Calculated properties

When Os substituting for Fe in FeAl3Si2 (Pbcn) (1 in 4) is calculated with DFT (PBEsol), the DOS within ~0.4 eV of EF is 0.259 states/eV per atom. When the (100) surface of Ir2Rh (I4/mmm) (6.7 Å film) is calculated with r2SCAN meta-GGA, the avg. NN distance rNN is 2.594 Å, the slab thickness between the outermost nuclei is 5.162 Å and the minimum atomic pair distance r_min is 2.578 Å. We ran HSE06 hybrid DFT on C substituting for Zn in wurtzite ZnSe (P63mc) (1 in 18) (remark: doubtful: it includes the strain energy of another functional's geometry) and found that its substitution energy E_sub is 7.1 eV. When the (11-20) surface of CdAlSbSe (R3m) (15.2 Å film) is calculated with r2SCAN meta-GGA, the E_surf is 0.5 J m⁻². We ran PET-OMat-S (machine-learned potential) on neutral Ru_{Ta} in Ru₂TaHf₃ (P4/mmm, tetragonal) (pure-element reservoirs, 24-atom supercell) and found that its formation energy is -0.6 eV. When BiInS (C2/m, monoclinic) is calculated with PET-OMat-S+D3(BJ) (machine-learned potential), the formation energy is -0.3 eV/atom. We ran PBEsol+DMFT on neutral Vac_{Ti} (site 1 of 3) in Ti₃LiO₆ (R3, rhombohedral) (supercell of 40 atoms) and found that its largest persistent d-electron local moment in the paramagnet is 0.040 μ_B and its max. d-shell μ_inst is 1.181 μ_B. We ran r2SCAN meta-GGA on Cl_{Se} (site 1 of 3) in a sheet of In₆TeS₂Se₃ (with 16.7% chlorine) and found that its calculated largest spacing between adjacent energy levels near the Fermi level is 1.799 eV and its calculated gap between the highest occupied and lowest unoccupied levels is 0.000 eV.